DFT results

PoSe3 (Im-3m), (001) surface, 14.7 Å film / r2SCAN (remark: doubtful: the k-mesh, or the interpolation on it, may be too coarse) / work function 5.15 eV